DFT results

| formula | symmetry | method | V/N [Å^3/atom] |
|---|---|---|---|
| AgGe2Sb3 | Cc | r2SCAN+rVV10 | 29.4 |
| michenerite (PdBiTe) | - | r2SCAN+rVV10 | 24.9 |
| Mg7Al22O40 | Cm | DFT-r2SCAN | 9.4 |
| Sn<sub>2</sub>Hf<sub>3</sub> | P4/mbm | DFT-r2SCAN | 22.0 |